Simulation summary

Calculations on the reaction O-H* + HfCl4 → O-HfCl3* + HCl at a full inhibitor layer of butanethiol (bound by BuSH + OH* → C4H9S* + H2O; 3.3 per nm²), less one molecule per cell, on amorphous HfO2 with 6.7 OH per nm² (1.19 nm² cell) with optB88-vdW//r2SCAN+rVV10 (remark: not checked against measurements; an unconfirmed saddle; one patch of a glass that a learned potential made) yield a transition-state level, with the zero of energy at the separated reactants of -0.94 eV, an activation energy from the adsorbed state of 0.77 eV and a TS energy on the inhibited surface relative to that on the uninhibited surface, each at its best site of 0.55 eV.